Computed values

compound & symmetry & system & theory & average volume per atom [Å³ per atom] \\
\hline
W5Te8 & #12 & - & MACE-MPA-0 (machine-learned potential) & 24.0 \\
CsTcI6 & #166 & - & LDA & 39.7 \\
Zn6S2Te3Se & P1 & at 2 GPa & MACE-MPA-0+D3(BJ) (machine-learned potential) & 23.4 \\
copper gallium telluride & #115 & - & PBEsol & 26.9 \\